* Ni<sub>7</sub>(TeO<sub>3</sub>)<sub>6</sub>Cl<sub>2</sub> [R-3, no. 148]: the RPA on the spins' coupling (on r2SCAN+U's orbitals) (remark: too small to rank the orders) E<sub>AFM</sub> − E<sub>FM</sub> (RPA) -2 meV per magnetic atom